We ran PBEsol on an isolated sheet of WS2 (under an in-plane biaxial strain of +1%) and found that its electron affinity χ is 3.99 eV.

When 2H-SiC (P63mc) (+1% uniaxial strain along [0001], other dimensions held) is calculated with PBE, the strain-induced change in total energy is 1.700 meV atom⁻¹ and the σ_uniaxial (tensile > 0) is 5.219 GPa.

When hexagonal Au4In (P-6m2) is calculated with r2SCAN, the DOS near EF (about ±0.2 eV) is 0.270 states/eV per atom.

We ran rev-vdW-DF2 on monoclinic ZnSn2GeO4 (Cm) (under 8 GPa) and found that its electron effective mass is 0.59 m₀.

When PtPdNi2Ge4 (Pm) is calculated with r2SCAN, the unit-cell parameter a is 5.540 angstrom, the cell length b is 3.562 angstrom, the unit-cell parameter c is 6.039 angstrom, the density ρ is 9.884 g cm⁻³, the mean nearest-neighbor separation is 2.419 angstrom and the lattice angle β of the conventional cell is 90.06 °.

We ran PBE on a sheet of Hf3S5Te (remark: doubtful) and found that its electron affinity χ is 4.92 eV.

When a sheet of CdI2 (+1% biaxial strain in its plane) is calculated with PBE, the electron affinity χ is 3.95 eV.

We ran PBE on tetragonal NbTeF2 (P4/mmm) and found that its Debye temperature ΘD from the average sound velocity is 318.1 K.

When monoclinic ordered Hf0.5Ti0.5O2 (Pc) is calculated with PBE, the calculated energy gap is 2.83 eV. Measurements on Hf0.5Ti0.5O2 (orthorhombic, Pbcn) find an optical gap of 3.42 eV (film, annealed, indirect allowed transition, XPS Hf:Ti 0.38:0.62, optical absorption).

We ran PBE+D3(BJ) on trigonal ordered HfS1.5Se0.5 (P3m1) and found that its hole eff. mass (directional harmonic avg.) is 0.305 m₀.

When orthorhombic W2Ti2Si3Ge (Pmm2) is calculated with PBEsol, the DOS near EF (about ±0.2 eV) is 0.407 states/eV per atom.

When orthorhombic GaIn3PAs3 (Amm2) is calculated with PBE, the unit-cell parameter a is 4.254 angstrom, the cell length b is 8.519 angstrom, the unit-cell parameter c is 12.06 angstrom, the density ρ is 5.089 g cm⁻³ and the mean nearest-neighbor separation is 2.543 angstrom.

When CdMnSeTe (R3m) is calculated with PBEsol (remark: not the ground state), the calculated energy gap is 0.33 eV.

We ran r2SCAN on tetragonal Sr2RuNbO6 (I4/m) and found that its magnetization M is 0.10 μB per atom.

When cubic LiAl2 (Fm-3m) is calculated with MS2, the DOS near EF (about ±0.2 eV) is 0.355 states/eV per atom and the Fermi velocity averaged over the Fermi surface is 11.35 10⁵ m/s.

When trigonal Pd4Au3Ag2Sn3 (P-3m1) (-2.4% (11-20) biaxial strain) is calculated with PBEsol, the DOS near EF (about ±0.4 eV) is 0.384 states/eV per atom, the strain-induced change in total energy is 11.74 meV atom⁻¹ and the mean in-plane stress σ∥ (positive = tensile) is -4.929 GPa.

When LiScSTe (Pmm2) (-1% biaxial strain in the (001) plane) is calculated with revTPSS, the strain-induced change in total energy is 2.041 meV atom⁻¹ and the mean in-plane stress σ∥ (positive = tensile) is -1.295 GPa.

We ran EAM (force field) on Fe8Co7Ni (P4/mmm) (-3% biaxial strain in the (001) plane) and found that its strain-induced change in total energy is 7.043 meV atom⁻¹ and its mean in-plane stress σ∥ (positive = tensile) is -3.081 GPa.

We ran r2SCAN on orthorhombic NaPF4 (Cmcm) (at the lattice parameters of NaBF4) and found that its hole eff. mass (directional harmonic avg.) is 2.606 m₀.

We ran PBEsol on AlN (ε_[0001] = +2.4%, uniaxial) and found that its strain-induced change in total energy is 5.924 meV atom⁻¹ and its σ_uniaxial (tensile > 0) is 7.819 GPa.

We ran PBEsol on MoNi (R-3m) (remark: without LO-TO splitting) and found that its ω_max(Γ) is 240 cm^-1.

When tetragonal Fe4Co3Ni (I4/mmm) (+1.2% (100) biaxial strain) is calculated with PBE, the calculated energy gap is 0.00 eV.

When double perovskite ScPb2SbO6 is calculated with PBEsol, the atomic volume is 13.2 Å3/atom.

When SnWO5 (Pm) is calculated with GW (G0W0 from PBE), the calculated energy gap is 1.67 eV.